Calculated properties

## monoclinic HfO2 (P21/c), Mg on Hf's site next to S on O's site, charge +2, on the O site with 3 Hf at 2.04 to 2.14 Å, atom: Mg with 5 O at 1.94 to 2.17 Å, 1 S at 2.34 Å and 2 Hf at 2.75 to 2.84 Å, part of the defect
HSE06 ΔSCF on r2SCAN geometries results
remark: such values missed their lab check, which had only other elements; the frozen core may make Mg's shifts 10 to 20% too large
Mg 2p BE shift referenced to the magnesium-on-hafnium defect with charge -2: 0.04 eV